AM05 gives the (100) surface of RhCo2 (P4/nmm) (6.5 Å film) a calculated band gap of 0.0 eV.

r²SCAN+D3(BJ) gives a substitutional Bi impurity at the Se site (Bi_Se) (site 2 of 2) in InSbSe (Cm) (1 out of 12) a calculated widest gap near the Fermi level of 1.034 eV and a calculated gap between filled and empty levels of 0.000 eV.

PBEsol gives a (100)-oriented SrCa2Pd2 surface (P4/mbm) (11.8-Å-thick slab) a work function of 3.0 eV.

SevenNet-0 (machine-learned potential) predicts that SrS2O (Aea2) has an energy of formation of -1.1 eV/atom.

TM predicts that a substitutional Co impurity at the Hg site (Co_Hg) in stannite-type Cu2HgSnS4 (1 out of 4) has a calculated gap between filled and empty levels of 0.000 eV.

PBEsol gives a neutral La antisite on the Fe site (La_Fe) in La2FeAlO6 (R-3) (40 atoms per supercell) (remark: not the ground state) a net spin moment of the cell of 15 μB and a largest spin moment on one atom of 3.851 μB.

r2SCAN gives a (001)-oriented Ti2Nb surface (I4/mmm) (13.1-Å-thick slab) a work function of 3.3 eV.

HLE16 gives InGaSe2 (P-1) a mean electron mass of 0.23 m_e.

r²SCANh gives Sc2NbVO8 (Amm2) a calculated band gap of 4.6 eV.

rev-vdW-DF2 gives a two-dimensional crystal of Zr2TaSe5Te (Cm) (1-layer) (remark: doubtful) a work function of 5.0 eV.

r2SCAN gives Al substituting for Ni (next to 3 Cr and 9 Ni) in CrNi5 (P-62m) (1 in 30) a substitution energy of -1.2 eV.

MGGAC gives a substitutional Sb impurity at the Se site (Sb_Se) in MgPb2S2Se (P3m1) (1 out of 4) a calculated widest gap near the Fermi level of 0.780 eV and a calculated gap between filled and empty levels of 0.000 eV.